Simulation summary

We ran PBEsol+D3(BJ) on In₂SrSe₄ (Cccm, #66) and found that its conduction-band effective mass is 0.19 m₀.
When NiAs₂ (Pa-3, #205) (fixed PtAs₂ cell) is calculated with DFT (PBE) (remark: without LO-TO splitting), the maximum zone-center phonon frequency (no LO-TO splitting) is 210 cm⁻¹.
When Fe2SSe (P4mm) is calculated with HSE06 hybrid DFT (remark: doubtful), the computed band gap is 0.00 eV.
When a sheet of CdGeI6 (+1.6% biaxial strain in its plane) is calculated with DFT (PBEsol), the ⟨dNN⟩ is 2.783 angstrom, the separation of the outermost nuclei along the surface normal is 3.253 angstrom, the min. I–1NN distance is 2.758 angstrom and the largest I–ligand distance in the first coordination shell is 2.956 angstrom.
When WNb₃O₈ (Cmmm, #65) (pressure: 6 GPa) is calculated with r2SCAN meta-GGA, the cell parameter a is 6.947 angstrom, the b is 6.980 angstrom, the unit-cell edge length c is 5.638 angstrom, the D_calc is 7.173 g/cm3 and the ⟨dNN⟩ is 1.979 angstrom.
We ran DFT (PBE) on cubic PbCsF₃ (+1% [111] uniaxial strain) and found that its strain energy per atom is 0.165 meV per atom and its stress along the uniaxial loading direction (positive for tension) is 0.309 GPa.
We ran r2SCAN meta-GGA on MnSn₂O₄ (Fd-3m, #227) and found that its largest local magnetic moment (spin contribution) is 4.470 Bohr magnetons.
When Ge₂Si (Fm-3m, #225) (fixed Pt₂Si cell) is calculated with DFT (PBEsol) (remark: without LO-TO splitting), the maximum zone-center phonon frequency (no LO-TO splitting) is 352 cm⁻¹.
We ran DFT (PBEsol) on ordered Sr₀.₅Ca₀.₅SnO₃ (P4/mmm, #123) and found that its compression modulus is 160 GPa.
When Cu₃Ni (Cmmm, #65) is calculated with DFT (PBEsol), the DOS within ~0.2 eV of EF is 0.508 states/eV per atom and the mean Fermi velocity ⟨vF⟩ is 5.475 10⁵ m/s.
When ZrNb2WN4 (Cm) is calculated with MACE-MPA-0 (machine-learned potential) (remark: without LO-TO splitting), the maximum zone-center phonon frequency (no LO-TO splitting) is 509 cm⁻¹.
We ran DFT (PBEsol) on KTaO3 (Pm-3m) and found that its compression modulus is 203 GPa. Experimentally, it has a bulk modulus of 230 GPa.
We ran MACE-MPA-0 (machine-learned potential) on Cu₂Co (P-3m1, #164) and found that its frequency of the lowest Γ-point optical mode (negative values denote imaginary frequencies) is 94.82 cm⁻¹.
We ran revPBE on Bi₆LiSe₈ (R-3, #148) (remark: doubtful: it includes the strain energy of another functional's geometry) and found that its ΔEf is -0.24 eV atom⁻¹.
When ordered Si₀.₅Ge₀.₅ (P6₃/mmc, #194) is calculated with r2SCAN meta-GGA (remark: doubtful), the DOS within ~0.2 eV of EF is 0.319 states/eV per atom.
When ordered Hf₀.₂Ti₀.₈Se₂ (P-3m1, #164) ((0001) in-plane biaxial strain of -2.4%) is calculated with DFT-LDA, the computed band gap is 0.00 eV.
When Hg₂Cd₅SeTe₆ (Imm2, #44) is calculated with PET-OMAD-S+D3(BJ) (machine-learned potential), the isotropic shear modulus μ (Hill approximation) is 11.69 GPa, the Young's modulus E in the Hill approximation is 32.33 GPa, the Poisson's ratio (Hill) is 0.383, the isotropic aggregate VP is 3.041 km/s, the polycrystalline shear wave velocity is 1.324 km/s and the θD from the mean sound velocity is 140.0 K.
When Mn₆Cs₂O₇ (P4₂/mnm, #136) is calculated with r2SCAN meta-GGA, the largest local magnetic moment (spin contribution) is 4.470 Bohr magnetons.
When scheelite ZrGeO₄ (uniaxial ε_[001] = +2.25%, ε⊥ = 0) is calculated with DFT (PBEsol) (remark: doubtful), the hole effective mass (harmonic mean over directions) is 1.504 m₀.
When TiSnSrBaO₆ (Pmm2, #25) is calculated with SevenNet-l3i5 (machine-learned potential), the isotropic shear modulus μ (Hill approximation) is 81.64 GPa, the Young's modulus E in the Hill approximation is 203.3 GPa, the Poisson's ratio (Hill) is 0.245, the isotropic aggregate VP is 6.380 km/s, the polycrystalline shear wave velocity is 3.707 km/s and the θD from the mean sound velocity is 512.7 K.
We ran DFT (PBE) on ordered AgTa₀.₅Nb₀.₅O₃ (R3, #146) and found that its ΔEf is -1.91 eV atom⁻¹.
We ran DFT (PBEsol) on NbRu (P4/mmm) (-0.5% uniaxial strain along [110]) and found that its cell parameter a is 3.026 angstrom, its unit-cell edge length c is 3.371 angstrom, its D_calc is 10.44 g/cm3, its ⟨dNN⟩ is 2.717 angstrom, its min. Ru–1NN distance is 2.717 angstrom and its largest Ru–ligand distance in the first coordination shell is 3.371 angstrom. When unstrained NbRu (β' martensite, tetragonal, P4/mmm) is measured, a = 3.106 Å (intermediate-temperature phase).
When Mg3Sb2P4 (P-43m) (+1.2% biaxial strain in the (001) plane) is calculated with DFT (PBEsol), the DOS within ~0.2 eV of EF is 0.226 states/eV per atom, the strain energy per atom is 1.265 meV per atom and the ⟨σ∥⟩ (tension positive) is 0.718 GPa.
When ScCo6Ge6 (P6/mmm) is calculated with DFT (PBE), the cell parameter a is 5.051 angstrom, the unit-cell edge length c is 7.775 angstrom, the D_calc is 8.065 g/cm3 and the ⟨dNN⟩ is 2.454 angstrom. In experiments on ScCo6Ge6 (P6/mmm), a = 5.056, c = 7.799 Å (HfFe6Ge6 type).